crystal	space group	experiment	functional	net spin moment [μB per atom]
CrI3	R-3	saturation moment per atom = 0.775 μB (BiI3 type)	r2SCAN+U+rVV10	0.8
perovskite KCuF3	I4/mcm, no. 140	-	DFT (r2SCAN)	0.0